First-principles data

Hg3Cd3Sb2Br6 in P-3m1 | r2SCAN+rVV10 | Vzz(Sb) -2.41 ×10²¹ V/m² | asymmetry parameter η of the Sb EFG tensor 0.00 | Sb quadrupolar coupling magnitude 31.6 MHz | highest pure quadrupole resonance frequency of antimony 9.49 MHz | Vzz(Br) 19.1 ×10²¹ V/m² | asymmetry parameter η of the Br EFG tensor 0.89
Sc3ZrSi8 in Pmm2 | r2SCAN | unscreened plasma energy of the conduction electrons 4.50 eV | lowest bare plasma energy over all polarisations 2.63 eV | first (lowest) plasmon energy 17.42 eV | solar absorptance at zero transmittance 43 % | light transmittance τv of a 10 nm layer 22 % | width of the photon-energy range with hyperbolic dispersion 0.00 eV
Mg4TaPd15 in P4/mmm | r2SCAN | Re(ε) at 633 nm -2.5 | imaginary part of the dielectric function at 633 nm 25
In3Bi in P4/mmm | r2SCAN+rVV10 | ρλ along the worst axis 9.58 ×10⁻¹⁶ Ω m²
V2Ni21B6 in Fm-3m | r2SCAN | local magnetic moment on V 0.20 μ_B
Ca3CuAg in P21/m | r2SCAN | 3d orbital population per Cu atom (occupied states) 9.9 | normalized first moment of the occupied Cu 3d projected density of states about EF -3.04 eV | 4d orbital population per Ag atom (occupied states) 9.9 | normalized first moment of the occupied Ag 4d projected density of states about EF -5.08 eV
NiCuZn6 in I4/mmm | r2SCAN | C11 214 GPa | C12 28.5 GPa | C13 113 GPa | C33 124 GPa | C44 85.4 GPa | C66 8.1 GPa
CoMnAlO4 in P4122 | HSE06 | calculated bandgap energy 3.19 eV
MnSb4 in C2/m | r2SCAN+rVV10 | Mn 3d partial density of states at the Fermi level per eV per Mn atom 0.50 | Sb 5s partial density of states at the Fermi level per eV per Sb atom 0.045 | Sb 5p partial density of states at the Fermi level per eV per Sb atom 0.30
NiAu3 in I4/mmm | r2SCAN | volume 15.8 Å³/atom
Sb3NS3 in P63/m | r2SCAN+rVV10 | Bader volume averaged over Sb sites 22.3 Å^3 | Bader volume averaged over N sites 15.3 Å^3 | Bader volume averaged over S sites 28.1 Å^3
Zr2NiAs in Amm2 | r2SCAN | volume 17.6 Å³/atom
Ti4Ta4W3 in C2/m | r2SCAN | C44 78.7 GPa | C55 76.7 GPa | C66 59.4 GPa | C15 -7.3 GPa | C25 5.0 GPa | C35 -1.8 GPa
type-I clathrate NaBa3Si23 | r2SCAN | ε2 at 0.5 eV excluding the intraband (Drude) term 89 | ε2 at 0.75 eV excluding the intraband (Drude) term 39 | ε2 at 1 eV excluding the intraband (Drude) term 23 | ε2 at 1.25 eV excluding the intraband (Drude) term 12 | ε2 at 1.5 eV excluding the intraband (Drude) term 10 | ε2 at 2 eV excluding the intraband (Drude) term 5.3
Ba2(C2HO4)2(C2O4)·2H2O in P21/c | r2SCAN+rVV10 | calculated smallest valence-to-conduction band separation at the same k-point 3.37 eV
Sc2(SeO3)3·3H2O in R3c | r2SCAN shifted to the HSE06 gap | absorption threshold for vertical transitions at α = 1 μm⁻¹ 6.32 eV | calculated optical absorption onset relative to Eg 0.01 eV | absorption threshold for vertical transitions at α = 10 μm⁻¹ 6.39 eV | α_direct at λ = 589 nm 0.00 per μm | maximum theoretical PV efficiency for a 0.5-micrometer-thick absorber (direct absorption only) 0.0 %